compound  symmetry  case  functional  remark  result
trigonal B6PAs3Sb2  P3m1, #156  neutral phosphorus vacancy (VP), supercell of 48 atoms  LDA  -  M_tot per cell 1 μB
HfSe  I41md  -  N12-SX  -  calculated energy band gap 0.16 eV
AlNbC2  R-3m  (11-20) surface, 7.8 Å film  PET-OMat-S (machine-learned potential)  -  specific surface energy 2.54 J m-2
tetragonal ordered Y2Co2In0.5Ga0.5  P4/m, #83  -  PET-OMat-S (machine-learned potential)  -  formation energy from the elements -0.31 eV per atom
Sr4Sb2N  -  (100) film, about 10 Å thick (on the ordered crystal's own axes), with As for the outermost Sb  AM05  doubtful  workfunction 2.40 eV
monoclinic VPt3Se8  P2/m, #10  neutral platinum-on-selenium antisite defect (Pt(Se)) (site 1 of 4), supercell of 24 atoms  PBEsol+DMFT  -  largest lasting magnetic moment of any d shell in the paramagnetic regime 2.098 μB; instantaneous d-shell moment (maximum over sites) 2.519 μB
orthorhombic ScZrZn2(010) slab  Cmcm, #63  4.7 Å slab  LDA  -  workfunction 3.70 eV
SnSi7C2  Cm  neutral Si vacancy (site 4 of 7), 30-atom cell  optB88-vdW  doubtful: a missing or small moment may come from starting with too little spin, or none  mean density of states in a window of roughly ±0.4 eV centred on E_F 0.199 states/eV per atom